With r2SCAN+rVV10, we obtain for C₃H₇N₅O₆ in P-1, No. 2 a splitting of the top two valence bands of 0.00 eV.